r²SCAN run on a-InGaZnO4 (low density, 4.75 g/cc), In atom (bonded to 5 O; 2.66 Å from the defect) at interstitial H (charge +1; as a hydroxyl; nearest metals In at 2.5 Å, In at 2.5 Å, Zn at 2.6 Å, In at 2.7 Å and In at 2.7 Å) (remark: not checked against measurements; a learned potential made the glass; without the cell's charged background, about 0.2 eV higher per unit of positive charge; with the core hole its sign may differ) finished: initial-state In 1s binding-energy shift (relative to its element's mean in the defect-free film) = 0.41 eV, initial-state In 1s binding-energy shift (relative to the same atom without the defect) = 0.55 eV